{"compound": "the fourth intermediate in the aqueous oxidation of the Ge-Si bond of GeH(OH)2-SiH3 (a cluster model of SiGe) by H2O2 with F⁻", "system": "3 further explicit waters, etchant at 1 mol/L, its parts already together, multistep oxidation; at this point: with the bond broken and nothing in its place", "method": "B3LYP-D4/C-PCM", "Ge–Si distance to the leaving group [Å]": 6.590}
{"compound": "the gas-phase oxidative addition Rh(C2H4)Cp + HF → RhH(C2H4)CpF", "method": "transition-state theory with Eckart tunneling on r2SCAN-D4//ωB97X-D3(BJ)", "remark": "the same calculation in ωB97M-V missed its lab check on rates; may be far slower at low pressure", "log₁₀ of the rate coefficient in cm³ molecule⁻¹ s⁻¹ at 100 °C in the high-pressure limit": -11.9, "log₁₀ of the rate coefficient in cm³ molecule⁻¹ s⁻¹ at 200 °C in the high-pressure limit": -12.1, "log₁₀ of the rate coefficient in cm³ molecule⁻¹ s⁻¹ at 300 °C in the high-pressure limit": -12.2, "log₁₀ of the rate coefficient in cm³ molecule⁻¹ s⁻¹ at 400 °C in the high-pressure limit": -12.3}
{"compound": "wurtzite AlN with Y on 33.3% of the cation sites", "system": "(0001) film at -2% biaxial strain, one quasi-random Al32Y16N48 cell, uniform polarization reversal through the layered hexagonal structure", "method": "HSE06 on r2SCAN+rVV10 geometries", "calculated bandgap energy (at the transition state) [eV]": 3.16}
{"compound": "bare Ni(111) surface", "system": "ordered monolayer of the thiol C11H22S (R-SH → RS* + ½ H2, R = undec-10-enyl), 2-molecule cell, 5.5 molecules/nm²", "method": "rev-vdW-DF2", "remark": "this kind of calculation missed its lab check", "monolayer thickness (top atom of the uncoated surface to top atom of the molecules, excluding H) [Å]": 14.9}
{"compound": "amorphous SiO2 with 4.1 OH per nm²", "system": "F atom (in F3Nb; bonded to Nb; one of 3 alike) of the adsorbed product of the step O-H* + O-NbF4* → (O)2NbF3* + HF (earlier: NbF5 monomer binds at O-H and loses F as HF), coverage 0.69 per nm²", "method": "r2SCAN on r2SCAN+rVV10 geometries", "remark": "one small patch, and a learned potential made the glass; the surface is metastable, as it has a lower form; the product may have lower forms", "Q_Bader of F (ground state) [e]": -0.68, "atoms-in-molecules (AIM) charge on F with the core vacancy present and its charge counted [e]": 0.00, "increase in the adsorbate's Bader electron population with the core hole (an overestimate of the charge transfer)": 0.26, "range of initial-state F 1s core-level shifts among like atoms (max − min) [eV]": 0.30}
{"compound": "BHOC(CH3)(CHC(CH3)(O))* on Rh(100)", "method": "rev-vdW-DF2", "remark": "a bond is so stretched that an adsorbate may be little more than its pieces; some starts fell apart, so it may be short-lived", "d_min(B–Rh), adsorbate B to surface Rh [Å]": 2.18, "d_min(H–Rh), adsorbate H to surface Rh [Å]": 1.80, "d_min(C–Rh), adsorbate C to surface Rh [Å]": 2.16, "d_min(O–Rh), adsorbate O to surface Rh [Å]": 2.10, "boron–oxygen bond length in the adsorbate [Å]": 1.39, "longest oxygen-carbon bond length in the adsorbate [Å]": 1.46}
{"compound": "monoclinic HfO2(-111) after fluorination to a coverage of 18.3 F/nm²", "system": "one impact of a neutral 50 eV Ar atom, incident along the normal, aimed at a point 0.1 Å from the middle of the widest gap between the top atoms, on a line that passes 1.73 Å from F 1.0 Å above the top and 1.85 Å from F 0.3 Å above the top, slab at 0 K", "method": "r2SCAN molecular dynamics", "remark": "not checked against measurements; the total energy wasn't well conserved; one trajectory, not a mean", "final kinetic energy of the scattered Ar atom [eV]": 14.20, "fraction of incident energy retained by the reflected Ar [%]": 28.4}
{"compound": "gaseous SnMe3(OSiMe3)", "system": "name: trimethyl(trimethylsiloxo)tin", "method": "G0W0@ωB97X-D3(BJ)//ωB97X-D3(BJ)", "electron binding energy of occupied level 1, numbered downward from the highest with degenerate levels taken together [eV]": 9.7}
{"compound": "NiAl", "space_group": "Pm-3m", "system": "dissolved K, rich limits set by the pure elements or spontaneous vacancies, ignoring other compounds", "method": "PBEsol on r2SCAN geometries", "remark": "the same calculation in r2SCAN missed its lab check", "equilibrium activation energy for diffusion by the Al vacancy mechanism, relative to its most stable site (Ni-rich limit) [eV]": 2.46, "Al-rich equilibrium activation enthalpy of diffusion via V_Al, with its most stable site as the zero of energy [eV]": 3.89}
{"compound": "bare, unpassivated (001) surface of the C54 polymorph of TiSi2", "system": "O atom (bonded to C, and to Si and Ti of the surface) of intact adsorbed HCHO, at a coverage of 0.64/nm²", "method": "r2SCAN ΔSCF on r2SCAN+rVV10 geometries", "remark": "not checked against measurements; the thin slab distorts; the surface is metastable, as it has a lower form", "O 1s BE shift (after adding the work function of the surface without adsorbates, reference: O attached to C in HCHO vapor) [eV]": -3.72, "O 1s BE shift, initial-state part (adsorbate-free surface WF added, reference: O bonded to C in gas-phase HCHO) [eV]": 0.37, "O 1s BE shift due to final-state effects, referenced to O bound to C in HCHO vapor (WF of the adsorbate-free surface added to the BE) [eV]": -4.09}
{"compound": "gas-phase dissociative ionization e⁻ + Cu(dmae)2 → Cu(dmae) + dmae⁺ (rearranged) + 2 e⁻", "system": "dmae: 2-dimethylaminoethoxo", "method": "B2GP-PLYP-D3(BJ)//ωB97X-D3(BJ)", "remark": "not checked against measurements", "0 K thermochemical threshold energy [eV]": 7.83}
{"compound": "the reaction Co(CH2CHCH2)(CO)3* → Co(CH2CHCH)(CO)3* + H* on Si-terminated CoSi2(111) precovered with 16.1 Si per nm²", "system": "1.49 nm² cell", "method": "rev-vdW-DF2", "remark": "this method missed its lab check on clean surfaces' barriers; the barrier may be too low, as DFT didn't follow the whole path; it binds differently on the clean surface", "ΔE_a,app (covered − clean), with gas-phase reference states [eV]": 0.20}